monoclinic Li11Ga3 in P2/m
functional: DFT-PBE
formation energy: -0.20 eV per atom